We ran r2SCAN-D4//PBE0-D3(BJ) on the gas-phase reaction MoO2HBr → MoO2 + HBr (remark: not checked against measurements; the saddle lies below the separated products; the products need a change of spin) and found that its activation enthalpy at 298 K (one step) is 266.1 kJ/mol.

We ran r2SCAN ΔSCF on r2SCAN+rVV10 geometries on a surface Al atom (bonded to 5 O, and to F of the adsorbate; 1.9 Å below the adsorbate-free surface's top heavy atom) beside intact adsorbed XeF2 on Al₂O₃ (amorphous, 7.2 surface OH per nm²) (surface coverage 0.90 nm⁻²) (remark: its lab check passed, but had no case like this; one small patch, and a learned potential made the glass; the surface is metastable, as it has a lower form; its calibration, in a metal, may not carry over; at best metastable, as a reacted form is lower) and found that its core-level Al 2p3/2 binding energy (from the vacuum level of the adsorbate-free surface, calibrated to one measured line) is 80.08 eV.